{"compound": "amorphous HfO2 with 6.7 OH per nm²", "system": "reaction Hf(NMe2)4 → HfC8H24N4(H)* (in which the surface's O-H bond parts, with what it took from the surface in brackets; Hf(NMe2)4 = tetrakis(dimethylamido)hafnium) at a full inhibitor layer of benzoic acid (bound by PhCOOH + OH* → C7H5O2* + H2O; 5.0 per nm²), less one molecule per cell,, 1.19 nm² cell, gas at 10 Pa", "method": "transition-state theory on r²SCAN+rVV10", "remark": "not checked against measurements; from a constrained structure, not a true saddle; one patch of a glass that a learned potential made; the product can fall back, so it assumes a further step that takes 1 s; with estimated vibrations", "log10 of net reaction events per site per second at 150 °C, disregarding competing reactions": -19.3, "log10 of net reaction events per site per second at 250 °C, disregarding competing reactions": -19.6, "log10 of net reaction events per site per second at 350 °C, disregarding competing reactions": -19.8}
{"compound": "clean W(110)", "system": "reaction [C4H9S]* + Hf(MeCp)2Me2 → Me* + [C4H9S]Hf(MeCp)2Me (Hf(MeCp)2Me2 = dimethylbis(methylcyclopentadienyl)hafnium) at a full inhibitor layer of butanethiol (bound by BuSH → C4H9S* + ½ H2; 6.1 per nm²), in-plane cell area 1.48 nm², pressure of the gas 10 Pa", "method": "transition-state theory on r²SCAN+rVV10", "remark": "not checked against measurements; a structure isn't fully relaxed; an inhibitor lifts off the surface, over an unknown barrier; from a constrained structure, not a true saddle; the final products' energy is unknown; with estimated vibrations", "log10 of net reaction events per site per second at 150 °C, disregarding competing reactions": -56.6, "log10 of net reaction events per site per second at 250 °C, disregarding competing reactions": -46.4, "log10 of net reaction events per site per second at 350 °C, disregarding competing reactions": -39.5}
{"compound": "amorphous SiO2 with 4.1 OH per nm²", "system": "reaction O-[C3H9Si]* + Ni(dmap)2 → O-Ni(dmap)* + [C3H9Si]dmap (Ni(dmap)2 = bis(1-dimethylamino-2-propoxo)nickel) at a full inhibitor layer of (dimethylamino)trimethylsilane (bound by SiMe3(NMe2) + H* → SiC3H9* + C2H7N; 2.8 per nm²), less one molecule per cell,, 1.45 nm² cell, gas at 10 Pa", "method": "transition-state theory on HSE06-D3(BJ)//r²SCAN+rVV10", "remark": "not checked against measurements; its electronic state is in doubt; one patch of a glass that a learned potential made; the slab has a lower form; with estimated vibrations", "log10 of net reaction events per site per second at 150 °C, disregarding competing reactions": -29.8, "log10 of net reaction events per site per second at 250 °C, disregarding competing reactions": -25.1, "log10 of net reaction events per site per second at 350 °C, disregarding competing reactions": -21.9}
{"compound": "bare TiN(100) slab", "system": "reaction SiMe2(nOct)(NMe2) → C12H28NSi* + H* (by C-H scission, on the surface's metal atoms; SiMe2(nOct)(NMe2) = (dimethylamino)dimethyl(octyl)silane), in-plane cell area 1.78 nm², pressure of the gas 10 Pa", "method": "transition-state theory on rev-vdW-DF2//r²SCAN+rVV10", "remark": "this method missed its lab check on sticking probabilities; assumes that the H is carried off; crowded by its periodic images; with estimated vibrations", "log10 of net reaction events per site per second at 150 °C, disregarding competing reactions": -6.8, "log10 of net reaction events per site per second at 250 °C, disregarding competing reactions": -6.0, "log10 of net reaction events per site per second at 350 °C, disregarding competing reactions": -5.7, "log10 of net reaction events per site per second at 450 °C, disregarding competing reactions": -5.5}